{"compound": "spinel Sn2GeN4", "method": "HSE06", "calculated E_g^dir [eV]": 1.94, "bandgap calculated with spin–orbit coupling (SOC) [eV]": 1.95}